According to PBEsol, P-on-Mo substitution at the tetragonal-MoSi₂(110)/Ru(0001) coincidence interface (one solute atom per 1.24 nm², matched at 7:19 surface cells, rotated by 4.2°, Ru strained by 1.6% and 1.3%) (remark: the same calculation in r2SCAN missed its lab check; an idealized interface, with no sites tried inside the Ru; the conductor would break within itself first) has a free-surface minus interface segregation energy per solute atom (Rice-Wang, negative = embrittling), with the solute on the MoSi₂ fracture surface of -1.12 eV.

According to r2SCAN on HSE06 geometries, Os on Hf's site in monoclinic HfO2 (space group P21/c) (charge 0, spin 1, about C1 symmetry, nucleus: O with 1 Os at 2.01 Å and 2 Hf at 2.11 to 2.16 Å, 2.01 Å from the atom with the most spin) (remark: in a test radical the isotropic part was over 25% off the all-electron value) has a ¹⁷O isotropic hyperfine coupling constant of -5.89 MHz and an anisotropic ¹⁷O hyperfine coupling constant b (A∥ = a + 2b) of -6.30 MHz.

At the harmonic transition-state theory on rev-vdW-DF2 level, CH₃CH(CH₃)OH* → CH₃C(CH₃)OH* + H* on Ir(111) at a MeCp precoverage of 1.9 nm⁻² (1.61 nm² cell) (remark: this method missed its lab check on clean surfaces' barriers; may be too fast, as any rise to the separated fragments isn't counted) shows a log10(kf/s⁻¹) at 200 °C of 6.3, a log10(kf/s⁻¹) at 300 °C of 7.4 and a log10(kf/s⁻¹) at 400 °C of 8.2.

According to r2SCAN-D4//ωB97X-D3(BJ), the vapor-phase abstraction reaction of SiH₂Cl₂ with fluorine atoms producing SiHCl₂ and HF has an enthalpy change from reactants to products at 298 K of -191.1 kJ/mol.

At the PBEsol level, wurtzite GaN with Zn on 12.5% of the cation sites and Sn on 12.5% of the cation sites (stress-free, one quasi-random Ga36Zn6Sn6N48 cell, uniform polarization reversal through the layered hexagonal structure) (remark: not checked against measurements) shows a transition-state energy for polarization switching, relative to the initial polar state of 383.3 meV per formula unit, a ΔE between final and initial polarization states, E_final − E_initial, with dopants kept on their original sites of -2.3 meV per formula unit and a Ps = ΔP/2 along the c axis of 129.1 μC/cm2.

At the r2SCAN with a full core hole level, an O atom (neighbours Zn at 1.90 Å (which has 4 O), In at 2.07 Å (5 O), In at 2.11 Å (5 O); 2.89 Å from the defect) at an O vacancy (charge +2; the missing O was bonded to 3 In and 1 Zn; nearest metals Zn at 2.1 Å, In at 2.5 Å, In at 2.6 Å, In at 2.8 Å and Zn at 3.1 Å) in amorphous multicomponent oxide with In, Ga and Zn cations in a mole ratio of 5:1:3 (remark: such values missed their lab check; a learned potential made the glass; includes a lasting rearrangement of the glass) shows an O K-edge XAS onset shift vs. the same atom in the defect-free structure of -0.62 eV and a change in oxygen K-edge X-ray absorption centroid energy from that of the same atom without the defect of 0.19 eV.

According to RPBE//rev-vdW-DF2, Ta(CH₃)₂(NH₂)Cl₂(ads) → Ta(CH₃)(NH₂)Cl₂(ads) + CH₃(ads) on ε-TaN(101̄1) (N termination) (remark: a bond is so stretched that an adsorbate may be little more than its pieces) has a transition-state energy relative to the adsorbed reactant of 0.20 eV.

According to PBEsol, grain-boundary diffusion of Si along the (112̄1)[11̄00] symmetric tilt boundary of hcp Ru (remark: the same calculation in r2SCAN missed its lab check) has a relative stability of substitutional Si (energy above the lowest-energy Si state there) of 0.00 eV and a ΔE(Si_Ru–V_Ru) vs. the lowest-energy Si configuration there of 1.88 eV.

At the ωB97M-V/SMD//B3LYP-D4 with 12 explicit outer waters level, the conversion of [Zr(H₃SiO₄)₂(OH)₂(H₂O)₃] to [Zr(H₃SiO₄)₂(OH)₃(H₂O)]⁻ in water by H⁺ dissociation coupled with H₂O elimination (ligand, in any protonation state: silicate) (remark: this method missed its lab check; the method's mean absolute error on like measurements is 1.6 log units) shows a negative base-10 logarithm of the acid dissociation constant at 25 °C of 7.3 and a standard reaction Gibbs energy at 25 °C of 41.9 kJ/mol.

According to LAK on r2SCAN geometries, an In atom (bonded to 6 O; 3.12 Å from the defect) at an O vacancy with one H 4.2 Å away (charge -1; as H on metal; the missing O was bonded to 2 In and 2 Zn; the metals nearest to the vacant site are In at 1.6 Å, Zn at 2.0 Å, Zn at 2.5 Å, In at 3.1 Å and Zn at 3.3 Å) in amorphous In-Zn oxide (In:Zn = 1:2) (remark: such values missed their lab check, which had only other elements; a learned potential made the glass; it may ionize in a larger cell; metals trap two of the electrons, and in HSE06 such forms are almost never as stable as charge +1) has a quadrupole coupling constant C_Q of ¹¹⁵In of 166 MHz.

At the HISS level, interstitial O near the interface of Al2O3 on 4H-SiC(0001) (0.4 Å into the amorphous Al2O3 from interface 2, the C face, (000-1), of 4H-SiC against Al2O3, bonded to 3 Si at charge +2, bonded to 2 Al + 1 C at charge -2) (remark: one site in one model; includes a wider rearrangement of the stack; the defect moves or rebonds away from this site; its depth differs with its charge; the same calculation in HSE06 missed its lab check) shows an effective correlation energy U_eff at charge state +1 of -0.61 eV.

According to DD-RSH-CAM, the point defect F_S in zinc-blende ZnS (space group F4̄3m, No. 216) (remark: this method missed its lab check) has an ε(1-/1+) − Ev of 3.06 eV and an Ec − ε(1-/1+) of 1.03 eV.

At the HSE06 level, the (Si_Al + Hf_Al) complex in theta-Al₂O₃ (space group C2/m, No. 12) (charge -1, spin 1/2, on the Al site with 4 O at a mean 1.77 Å and the Al site with 6 O at a mean 1.93 Å, about Cs symmetry, nucleus: Si with 4 O at 1.68 to 2.11 Å, part of the defect, 2.63 Å from the atom with the most spin) shows a Voronoi spin population of the atom of 0.010 electrons, a Ns↑ − Ns↓ in the atom's PAW sphere of 0.002 electrons and an atomic p spin population ρp (PAW sphere) of 0.001 electrons.

At the HSE06 level, a Ga dangling bond (backed by three N) after S addition, near the interface of SiO₂ on the polar faces of GaN (0.7 Å into the GaN from interface 1, the Ga face, (0001), of GaN against SiO2) (remark: one site in one model; the passivant also bonds to other atoms) shows a net magnetic moment (spin only) in charge state +1 of 0.00 μ_B, a nearest-neighbour distance of the S atom (S–O), q = +1 of 1.785 Å and a q_IAO(S), charge state +1 of 0.34 e.

At the r²SCAN level, Re migration by the interstitial mechanism in Mo3Si (space group Pm-3n) shows a rhenium Bader net charge in the minimum-energy state of -0.86 e, a Re magnetic moment in the lowest-energy configuration of 0 μ_B, a ΔV_rel (ground state) of 25.3 Å^3, a shortest Re-Si distance in the lowest-energy state of 2.37 Å and a shortest Re-Mo distance in the lowest-energy state of 2.64 Å.

At the r2SCAN+rVV10 level, the reaction Se-Se + H2O → Se-OH + H-Se of one molecule with one Se-Se bond in As₂Se₃ glass (at one 2.36 Å bond picked for a low product, with the attacked Se bonded to 1 Se and 1 As, and the leaving Se to 1 Se and 1 As at an angle of 108° to the bond) (remark: not checked against measurements; a learned potential made the glass) shows a pre-reactive complex energy relative to the separated reactants (free molecule and empty glass) of -0.52 eV.

According to LAK on r2SCAN geometries, an O atom (bonded to 2 Ga and 1 Zn at 1.83 to 1.96 Å) in amorphous multicomponent oxide with In, Ga and Zn cations in a mole ratio of 1:3:6 (defect-free, quenched sample 6) (remark: such values missed their lab check; a learned potential made the glass) has a ¹⁷O QCC (C_Q) of 4.76 MHz.

At the LC-ωPBE-D3(BJ)/SMD//B3LYP-D4 level, the breaking of the Si-O bond in a cluster model of SiO₂, Si(OH)₃-OSi(OH)₂F, on reaction with H₃PO₄ in the aqueous phase (3 further explicit waters, etchant at 1 mol/L, associative path) (remark: this method missed its lab check; in ωB97M-V/SMD it lies below a neighboring minimum, so is no barrier from that side) shows a free energy of the hydrogen-transfer transition state TS2 with respect to the isolated reactants at 25 °C of 49.1 kJ/mol.

At the rev-vdW-DF2//r2SCAN+rVV10 level, the reaction SiCl4 → SiCl3* + Cl* (dissociative adsorption) on adsorbate-free W(110) (1.13 nm² cell) (remark: not checked against measurements; other bonds change too) shows a product energy referenced to the separated reactants of -3.36 eV.

At the r²SCAN level, an In atom (bonded to 6 O; 2.24 Å from the defect) at an O vacancy (charge +2; the missing O was bonded to 4 In; nearest metals In at 2.1 Å, In at 2.2 Å, In at 2.2 Å, In at 2.2 Å and Ga at 3.4 Å) in indium gallium oxide (amorphous, 1 In per 1 Ga) (remark: such values missed their lab check, which had only other elements; a learned potential made the glass) shows a quadrupole coupling constant C_Q of ¹¹⁵In of -156 MHz and an asymmetry parameter of the nuclear quadrupole interaction of 0.59.

At the LAK on r2SCAN geometries level, an In atom (bonded to 5 O at 2.04 to 2.22 Å) in amorphous multicomponent oxide with In, Ga and Zn cations in a mole ratio of 2:1:2 (defect-free, quenched sample 5) (remark: such values missed their lab check, which had only other elements; a learned potential made the glass) shows a quadrupole coupling constant C_Q of ¹¹⁵In of 110 MHz.

At the PBEsol level, a single Na adatom on Si(111), with one F on each top Si atom (remark: the same calculation in r2SCAN+rVV10 missed its lab check on metal adatoms; an idealized termination) shows an adatom adsorption energy E_ads (gas-phase atom as zero, negative if bound) of -2.434 eV.

At the HSE06 on r2SCAN geometries level, an O atom (bonded to 4 Zn; 3.46 Å from the defect) at interstitial H (charge -1; as a hydroxyl; nearest metals In at 2.5 Å, Zn at 2.5 Å, Zn at 2.6 Å, Zn at 2.6 Å and Zn at 2.7 Å) in indium zinc oxide (amorphous, 1 In per 3 Zn) (remark: such values missed their lab check; a learned potential made the glass; it may ionize in a larger cell; metals trap two of the electrons, and in HSE06 such forms are almost never as stable as charge +1; includes a lasting rearrangement of the glass) shows a ¹⁷O QCC (C_Q) of -1.82 MHz.

At the one-shot HSE06 on r2SCAN+rVV10 orbitals and geometries level, a substrate-free Hf₀.₅Zr₀.₅O₂ film with a thickness of 6 cation layers, cut parallel to the (001) plane of the polar Pca21 crystal (polar axis c, Hf and Zr in alternate planes, 1×2 cell, with 2 × (OH⁻ added on the positive face and H⁺ added on the negative face), doped with 2 Lu for Hf and 1 O vacancy per 53 Å² cell, dopants in the outermost cation layer at the polarization's negative face) (remark: the same calculation in r2SCAN+rVV10 missed its lab check; includes a rearrangement of a face with the dopants in the middle) shows a segregation energy of Lu from the film's middle, negative if favorable of -0.148 eV per Lu.

According to LAK on r2SCAN geometries, a Ga atom (bonded to 4 O; 3.57 Å from the defect) at interstitial H (charge -1; as H on metal; nearest metals Ga at 1.7 Å, In at 2.1 Å, Ga at 2.5 Å, Ga at 3.1 Å and Ga at 3.4 Å) in indium gallium oxide (amorphous, 1 In per 2 Ga) (remark: such values missed their lab check; a learned potential made the glass; usually not the lowest form at this charge) has a ⁷¹Ga QCC (C_Q) of 20.9 MHz.

According to r²SCAN, the point defect Co_Sc in cubic intermetallic ScAl (space group Pm3̄m, No. 221) (remark: not checked against measurements; may not be converged with the cell's size) has a solution energy of Co relative to bulk Co and bulk Sc of 0.98 eV.

At the r²SCAN level, V in solid solution in hexagonal Hf (space group P6₃/mmc, No. 194) (remark: this method missed its lab check on differences between solutes) shows an equilibrium activation enthalpy of vacancy-assisted diffusion, with its most stable site as the zero of energy of 3.20 eV.

At the harmonic transition-state theory on RPBE//rev-vdW-DF2 level, the reaction Mo(CH2CHCH2)Cp(CO)2* → Mo(CH2CHCH2)(CO)2* + (Cp)* on Mo(321) precovered with 10.8 NH per nm² (1.67 nm² cell) (remark: the path may rise further; only an estimate, as no saddle converged; may be too fast, as any rise to the separated fragments isn't counted) shows a log10(reaction probability per collision from the gas) at 300 °C, site blocking by the layer ignored of -32.1.

At the RPBE on rescaled r2SCAN geometries level, the B–vacancy complex in cubic Au (space group Fm3̄m, No. 225) (B next to 5 Au) (remark: not checked against measurements) shows an Eb of interstitial B to the vacancy (no ZPE, Eb > 0 for attraction) of 0.12 eV and a vacancy trap binding energy for the boron interstitial (attraction positive, r2SCAN ZPVE included) of 0.12 eV.

At the LAK on r2SCAN geometries level, an O atom (bonded to 1 In and 2 Ga at 1.83 to 2.12 Å) in amorphous multicomponent oxide with In, Ga and Zn cations in a mole ratio of 2:3:1 (defect-free, quenched sample 7) (remark: such values missed their lab check; a learned potential made the glass) shows a ¹⁷O QCC (C_Q) of 5.02 MHz.

At the HSE06-D3(BJ) on r2SCAN+rVV10 geometries level, one P atom on free-standing monolayer 1H-WS2 with one S vacancy in the upper face (remark: r2SCAN+rVV10 missed the one such barrier measured; bonds of the sheet break open; new bonds form within the sheet; a lower path may be missing; the atom probably desorbs more easily than it passes; partly strain, at r2SCAN+rVV10's lattice constant) shows a barrier to pass through the sheet from where it lands, from above of 6.66 eV and a below-to-above crossing barrier from the landing site of 2.41 eV.

At the rev-vdW-DF2 level, the band of the C-H stretch of CH3 bonded to N (mixed with the antisymmetric C-H stretch of CH3 bonded to N; the 2nd highest in wavenumber of 3 such; one mode per cell) at the reacting site after the step O-H* + Hf(NMe2)4 → O-Hf(NMe2)3* + HNMe2 on saturated AlN(101̄0) with one Al–OH bond per topmost Al and one N–H bond per topmost N (0.9 nm² cell) (remark: not checked against measurements; the product may have lower forms) shows an infrared band strength per cell for out-of-plane polarisation of 46 km/mol.